- SnSiGe2 (R3m), +3% biaxial strain in the (0001) plane, other dimensions held: GFN1-xTB (tight binding) E_strain 19.22 meV/atom, mean in-plane normal stress in the tension-positive convention 3.666 GPa